First-principles data

| Formula | System | Functional | Remark | Bond distance R(Cl–Al) [Å] | Cl–Ir bond length to the surface [Å] | Vertical distance above the highest heavy atom of the adsorbate-free surface [Å] |
|---|---|---|---|---|---|---|
| bare (111)-oriented iridium surface | Cl atom (bonded to Al, and to Ir of the surface) of intact adsorbed AlMe2Cl, adsorbed at an areal density of 0.98/nm² | r2SCAN+rVV10 | partly dissociated, with a bond stretched by over 18% | 2.27 | 2.48 | 2.5 |